ScRh2NiB (space group P4/mmm), +3% biaxial strain in the (110) plane by TPSS -> mean density of states in a window of roughly ±0.2 eV centred on EF 0.067 states/eV per atom